DFT-r2SCAN predicts that a neutral S-site vacancy (V_S) (6-fold site) in a sheet of Sb2STe2 (40-site supercell) (remark: doubtful: the cells may differ in a second way, such as a distortion that only some of them made, so their differences needn't come from the stated change) has an ionization energy of 5.38 eV.

DFT-r2SCAN predicts that a neutral In-on-Sn antisite (In_Sn) in SnIn4Ag3 in P3m1, No. 156 (32-site supercell) has a mean outward shift of the defect site's first shell of neighbours of -0.011 Å and a largest shift of a host atom of 0.258 Å.